formula & case & theory & remark & Rh-F separation at the saddle point for the dissociating bond [Å] & magnitude of the imaginary vibrational wavenumber at the saddle point, slab kept rigid [cm⁻¹] & net QTAIM charge on the adsorbate in the transition state [e] & ΔE$_{ZPE}$‡ for the forward reaction [eV] \\
\hline
decomposition of surface-bound RhF$_{6}$ to surface-bound RhF$_{5}$ and F on Rh(111) with 6.0 coadsorbed CH$_{3}$ per nm² & surface cell area 1.01 nm² & rev-vdW-DF2 & the search may have missed a lower arrangement of the layer & 2.66 & 30 & -1.85 & -0.02 \\